Simulation summary

* the gas-phase ligand exchange Ta(N(CH3)2)5 + Al(CH3)3 → Ta(N(CH3)2)4(CH3) + Al(N(CH3)2)(CH3)2: ωB97X-D3(BJ) Ta-C distance (new bond in the first product) 2.20 Å, Ta-C Mayer bond order (new bond in the first product) 1.04, Hirshfeld charge on the Ta in the first product 0.71 e, Al-N distance (new bond in the second product) 1.78 Å, Al-N Mayer bond order (new bond in the second product) 1.14, Hirshfeld charge on the Al in the second product 0.57 e
* homogeneous gas-phase ligand metathesis Ta(CH3)3Cl2 + SiH3N(CH3)2 → Ta(N(CH3)2)(CH3)2Cl2 + SiH3CH3: ωB97X-D3(BJ) Ta-C distance (reacting bond in the first reactant) 2.14 Å, Ta-C Mayer bond order (reacting bond in the first reactant) 1.10, Hirshfeld charge on the Ta in the first reactant 0.68 e, Si-N distance (reacting bond in the second reactant) 1.72 Å, Si-N Mayer bond order (reacting bond in the second reactant) 1.11, Hirshfeld charge on the Si in the second reactant 0.34 e